Formula; Space group; System; Theory; Remark; Result
bare molybdenum (110) substrate; -; band of the Mo-C stretch of C bonded to three Mo and O (one mode per cell) at the reacting site after the step CoCp(CO)2 → Co(C5H5)(CO)* + CO*, 1.1 nm² cell; DFT-PBEsol; "such values missed their lab check in r2SCAN+rVV10; the product may have lower forms"; harmonic wavenumber 402 cm-1
adsorbate-free Al(111) surface; -; ordered monolayer of the phosphonic acid C12H11O3P (R-PO(OH)2 → RPO3H* + ½ H2, R = biphenyl-4-yl), 3.63 molecules per nm², 1 per cell; BEEF-vdW on rev-vdW-DF2 geometries; not checked against measurements; work function of the uncoated surface 4.29 eV
α-cristobalite SiO₂(101) surface with 4.9 single silanol groups/nm²; -; "reaction O-AlBr2* + NH3 → O-AlBr(NH2)* + HBr (co-reactant's ligand exchange; following O-H* + AlBr3 → O-AlBr2* + HBr; the grafted Al is bonded to one O and one OH of the surface), 1.63 nm² cell"; r2SCAN+rVV10; "not checked against measurements; other bonds change too"; reaction energy (from the separated reactants to the separated products) -0.69 eV
reaction Ru(acac)3(g) + 7/3 BH3(g) → Ru(s) + 7/3 BH2OC(CH3)(CHC(CH3)(O))(g) + 4/3 C2H4(g) + 2/3 CO2(g) + 5/6 H2(g); -; acac: acetylacetonate; ωB97M(2) with measured sublimation enthalpies; the same calculation in ωB97M-V missed its lab check; reaction enthalpy at 298 K -4.18 eV
a-In-Zn-O (cation ratio In:Zn = 5:1); -; "In atom (neighbours O at 2.10, 2.12, 2.13, 2.14 and 2.37 Å; nearest metal In at 3.11 Å; 2.0 Å from the defect) with the most spin in its sphere at an O vacancy with one H 3.6 Å away (charge 0; as H on metal; the missing O was bonded to 4 In; the metals nearest to the vacant site are In at 2.0 Å, In at 2.2 Å, In at 2.4 Å, In at 2.5 Å and In at 3.5 Å)"; DFT-r2SCAN; "not checked against measurements; a learned potential made the glass; it may ionize in a larger cell; this method's Ga and In couplings were 30 to 70% too small in two measured radicals; the isotropic part lacks core polarization; this form is never the stable one in HSE06"; "isotropic ¹¹⁵In hyperfine coupling 1382 MHz; principal ¹¹⁵In hyperfine value (smallest in size) 1336 MHz; principal ¹¹⁵In hyperfine value (middle in size) 1339 MHz; principal ¹¹⁵In hyperfine value (largest in size) 1472 MHz"
amorphous In-Zn oxide (In:Zn = 1:5); -; "O atom (neighbours Zn at 2.02 Å (which has 3 O), Zn at 2.05 Å (4 O), Zn at 2.08 Å (4 O), Zn at 2.11 Å (4 O), Zn at 2.17 Å (4 O); 2.75 Å from the defect) at an O vacancy (charge 0; the missing O was bonded to 4 Zn; nearest metals Zn at 1.7 Å, Zn at 1.8 Å, Zn at 1.9 Å, Zn at 2.1 Å and Zn at 3.2 Å), 1 eV broadening, energy scale calibrated to ZnO's measured peak"; LAK with a full core hole on r2SCAN geometries; "not checked against measurements; a learned potential made the glass; it may ionize in a larger cell"; "peak cross-section of the O K-edge absorption (1st of 2 peaks) 1.20 Mb; peak cross-section of the O K-edge absorption (2nd of 2 peaks) 0.40 Mb"
a-HfO₂ with F coverage of 6.7 nm⁻²; -; "surface O atom (bonded to 3 Hf, and to Ti of the adsorbate; 3.2 Å below the adsorbate-free surface's top heavy atom) beside intact adsorbed TiCl4, coverage 0.84 per nm²"; r2SCAN+rVV10; "one small patch, and a learned potential made the glass; the surface is metastable, as it has a lower form; a bond of the surface opens"; "shortest bond length O-Hf 2.22 Å; longest bond length O-Hf 2.45 Å; bond length O-Ti (to the adsorbate) 2.05 Å"
Ag; Fm3̄m; C at an interstitial site neighboring an Ag vacancy; DFT-r2SCAN; -; "relaxation volume (216-site supercell) 2.9 Å³; distance from the defect atom to the nearest Ag atom 2.14 Å; distance from the C defect atom to the center of the vacant site 1.95 Å; Bader charge of the C defect atom -0.67 e"
the reaction C2H2* → CHC* + H* on Al/Cu-terminated η2-CuAl(001) (axes b < c < a); -; -; optB88-vdW//rev-vdW-DF2; not checked against measurements; reaction energy (each species adsorbed separately) 0.89 eV
Si₂H₆* → 2 SiH₃* reaction on silicon-terminated tetragonal WSi₂(112) precovered with 8.0 chlorine atoms per nm²; -; 1.24 nm² cell; r2SCAN+rVV10//rev-vdW-DF2; "the same calculation in rev-vdW-DF2 missed its lab check on clean surfaces' barriers; the surface itself rearranges; the layer has a lower arrangement that the search missed; may include a further rebuilding of the surface; no saddle, and the path may rise further"; "energy of the proposed path's top above the adsorbed reactant 2.92 eV; energy of the proposed path's top above the separately adsorbed products 3.21 eV"
a-In-Zn-O (cation ratio In:Zn = 1:3); -; "O atom (bonded to 4 Zn; 3.56 Å from the defect) at interstitial H (charge +1; as a hydroxyl; nearest metals Zn at 2.3 Å, Zn at 2.4 Å, Zn at 2.5 Å, Zn at 2.8 Å and In at 3.3 Å)"; DFT-r2SCAN; "not checked against measurements; a learned potential made the glass; includes a lasting rearrangement of the glass; without the cell's charged background, about 0.2 eV higher per unit of positive charge; with the core hole its sign may differ"; "initial-state O 1s binding-energy shift (relative to its element's mean in the defect-free film) 0.09 eV; initial-state O 1s binding-energy shift (relative to the same atom without the defect) 0.12 eV"
reaction Nb(Cp)* → Nb(cyclo[CCHCHCHCH])* + H* on Si-terminated NbSi2(10-12) precovered with 15.6 Si per nm²; -; 1.53 nm² cell; rev-vdW-DF2; "this method missed its lab check on clean surfaces' barriers; the layer has a lower arrangement that the search missed; the saddle has no imaginary mode on a rigid slab; the surface itself rearranges; counts from the reactant's rearranged layer; the layer is metastable; the barrier may be too low, as DFT didn't follow the whole path; the saddle is mainly another motion than the bond's breaking"; energy of the transition state less that on the clean surface, both relative to the gas 0.19 eV